Crystal  Case  Method  Remark  Activation barrier from the adsorbed reactant [eV]
elementary step (CH₃)₃CNH₂* → CH₃C(CH₂)(CH₃)NH₂* + H* on F-covered Mo(110) with 10.7 preadsorbed F atoms per nm²  1.12 nm² of surface per periodic cell  rev-vdW-DF2  this method missed its lab check on clean surfaces' barriers; the layer rearranges into a higher form than its reference, and a lower one may exist; the layer has a lower arrangement that the search missed  0.90